DFT results

At the PBE+D3(BJ) level, rhombohedral BiSb3Te6 (R3m, rhombohedral) (-4.5% (0001) biaxial strain, out-of-plane dimension fixed) shows an average nearest-neighbor distance of 2.992 angstrom, a shortest center-to-vertex distance in the Bi coordination polyhedron of 3.015 angstrom and a largest Bi–ligand distance in the first coordination shell of 3.163 angstrom.
At the r²SCAN level, orthorhombic WSnO5 (Amm2, orthorhombic) (biaxially strained by +2% in the (010) plane) shows an energy relative to the unstrained structure of 14.63 meV atom⁻¹ and an average in-plane stress (tensile positive) of 8.131 GPa.
According to GGA-PBEsol, monoclinic CuInO (C2/m, monoclinic) has a cell parameter a of 6.636 angstrom, a lattice parameter b of 7.186 angstrom, a unit-cell edge length c of 8.481 angstrom, a mass density of 6.562 g/cm^3, an average nearest-neighbor distance of 1.980 angstrom and a β (conventional cell) of 103.3 deg.
At the LDA level, tetragonal Al8Ni3Co (P4/mmm, tetragonal) shows a formation enthalpy of -0.5 eV/atom.
According to GGA-PBEsol, hexagonal Ni12Lu2P7 (P-6, hexagonal) (biaxially strained by +4.5% in the (0001) plane) has a volume per atom of 12 A^3/atom.
According to r2SCAN+rVV10, IrPt2NiSi2 (R-3m) has a N(E) within ~0.2 eV of EF of 0.560 states/eV per atom.
According to LAK, cubic ZrPbCa2O6 (Fm-3m, cubic) has a formation enthalpy of -2.6 eV/atom.
At the GGA-PBEsol level, trigonal In2PAs (P3m1, trigonal) shows a lowest zone-center optical phonon frequency (negative if imaginary) of 28.98 cm^-1.
At the GGA-PBEsol level, monoclinic NiCoGeS4 (Cm, monoclinic) shows a mass density of 4.633 g/cm^3, an average nearest-neighbor distance of 2.205 angstrom, a cell parameter a of 11.57 angstrom, a lattice parameter b of 3.404 angstrom, a unit-cell edge length c of 5.940 angstrom and a β (conventional cell) of 102.5 deg.
According to GGA-PBE, hcp Sc (P63/mmc) has a lowest zone-center optical phonon frequency (negative if imaginary) of 134.0 cm^-1.
In the lab, InS (β, orthorhombic) shows a smallest direct gap of 2.58 eV. At the rSCAN level, InS (P-6m2) shows a calculated smallest valence-to-conduction band gap at the same k-point of 1.100 eV.
According to WC, FeCo2NiB2 (Fmm2) (-1% biaxial strain in the (100) plane) has a magnetic moment per atom of 0.7 μB per atom.
According to GGA-PBEsol, otavite (CdCO3) (R-3c) (+4.5% biaxial strain in the (0001) plane) has an electron effective mass m* of 0.51 mₑ.
According to WC, a 2D sheet of tungsten(IV) sulfide (remark: without LO-TO splitting) has a top zone-centre optical mode of 436 cm^-1.
According to PET-MAD-S 1.6 (machine-learned potential), CuBaGaF6 (P312) has a lowest zone-center optical phonon frequency (negative if imaginary) of -35.18 cm^-1.
At the GGA-PBE level, trigonal SnCdPb4Te6 (P-3m1, trigonal) shows a C13 of 30.36 GPa, a C33 of 59.04 GPa and a C44 of 17.11 GPa.